Within B3LYP-D3(BJ) energies with OrbMol vibrations in transition-state theory and a hole-coating simulation, BDMAMS (bis(dimethylamino)methylsilane) at 100 °C is found to have a decimal logarithm of the fractional coverage on the more slowly coated surface of -10.1.

(azetidin-1-yl)(isopropylamino)(methyl)silane at 230 °C was studied in B3LYP-D3(BJ) energies with OrbMol vibrations in transition-state theory and a hole-coating simulation, where its decimal logarithm of the fractional coverage on the more slowly coated surface equals -9.20.

Within B3LYP-D3(BJ) energies with OrbMol vibrations in transition-state theory and a hole-coating simulation, GeHMe2(N1CCCC1), 210 °C is found to have a decimal logarithm of the fractional coverage on the more slowly coated surface of -8.04.

SiH2(N1CCCCC1)2, 100 °C was studied in B3LYP-D3(BJ) energies with OrbMol vibrations in transition-state theory and a hole-coating simulation, where its decimal logarithm of the fractional coverage on the more slowly coated surface equals -8.96.